First-principles data

orthorhombic ThIrSb₃ (Pbcm, #57), gap: HSE06 by Meep, on r²SCAN -> best focus (BF) difference between two pitches on the photomask 9.0 nm, dense L/S contrast of the mask 92.8 %
SrThOs4B4 (F222), gap: HSE06 by an index that was given by hand (remark: with an index that was given by hand) -> best focus (BF) difference between two pitches on the photomask 5.5 nm, thickness needed to block 193 nm light to OD 3 54 nm, dense L/S contrast of the mask 96.7 %, n_film(193 nm) 2.04, k_film(193 nm) 1.94
orthorhombic Bi₂Se₂S (Pnma, #62), gap: HSE06 by Meep, on r²SCAN with the gap of HSE06 -> best focus (BF) difference between two pitches on the photomask 14.4 nm, dense L/S contrast of the mask 92.8 %
tetragonal Rh₃AgIn₄ (P4/mmm, #123), gap: HSE06 by an index that was given by hand (remark: with an index that was given by hand) -> best focus (BF) difference between two pitches on the photomask 14.1 nm, thickness needed to block 193 nm light to OD 3 57 nm, dense L/S contrast of the mask 92.7 %, n_film(193 nm) 0.95, k_film(193 nm) 2.00
monoclinic W₄FeB₄ (C2/m, #12), gap: HSE06 by Meep, on PBEsol -> best focus (BF) difference between two pitches on the photomask 5.4 nm, dense L/S contrast of the mask 94.5 %
tetragonal Nb₈W₆O₇ (P4/mmm, #123), gap: HSE06 by an index that was given by hand (remark: with an index that was given by hand) -> best focus (BF) difference between two pitches on the photomask 5.1 nm, thickness needed to block 193 nm light to OD 3 42 nm, dense L/S contrast of the mask 95.8 %, n_film(193 nm) 2.44, k_film(193 nm) 2.44
hexagonal Hf₂InB₂ (P6̄m2, #187), gap: HSE06 by an index that was given by hand (remark: with an index that was given by hand) -> best focus (BF) difference between two pitches on the photomask 13.3 nm, thickness needed to block 193 nm light to OD 3 59 nm, dense L/S contrast of the mask 92.9 %, n_film(193 nm) 1.02, k_film(193 nm) 1.92
SnTaS2 (P63/mmc), gap: HSE06 by Meep, on PBEsol -> best focus (BF) difference between two pitches on the photomask 7.1 nm, dense L/S contrast of the mask 93.7 %
Mn5Sn7 (I4mm), gap: HSE06 by an index that was given by hand (remark: with an index that was given by hand) -> best focus (BF) difference between two pitches on the photomask 8.1 nm, thickness needed to block 193 nm light to OD 3 48 nm, dense L/S contrast of the mask 93.5 %, n_film(193 nm) 1.60, k_film(193 nm) 2.24
4H-InN, gap: HSE06 by Meep, on r²SCAN -> best focus (BF) difference between two pitches on the photomask 10.1 nm, dense L/S contrast of the mask 100 %
Zr5Ta2Nb5O5N15 (Cm), gap: HSE06 by Meep, on r²SCAN with the gap of HSE06 -> best focus (BF) difference between two pitches on the photomask 6.7 nm, dense L/S contrast of the mask 99.2 %
orthorhombic Hf₂TaPt₆ (Cmcm, #63), gap: HSE06 by Meep, on r²SCAN -> best focus (BF) difference between two pitches on the photomask 8.7 nm, dense L/S contrast of the mask 92.3 %
monoclinic Ir₅Se₈ (C2/m, #12), gap: HSE06 by an index that was given by hand (remark: with an index that was given by hand) -> best focus (BF) difference between two pitches on the photomask 7.4 nm, thickness needed to block 193 nm light to OD 3 47 nm, dense L/S contrast of the mask 93.5 %, n_film(193 nm) 1.70, k_film(193 nm) 2.30
SrGe3Si4 (R-3m), gap: HSE06 by Meep, on r²SCAN -> best focus (BF) difference between two pitches on the photomask 13.6 nm, dense L/S contrast of the mask 91.6 %
hexagonal Nb₁₅Si₄N₂₁ (P6̄m2, #187), gap: HSE06 by Meep, on r²SCAN -> best focus (BF) difference between two pitches on the photomask 8.0 nm, dense L/S contrast of the mask 99.2 %
IrPdIn2 (Fm-3m), gap: HSE06 by Meep, on r²SCAN -> best focus (BF) difference between two pitches on the photomask 5.4 nm, dense L/S contrast of the mask 96.6 %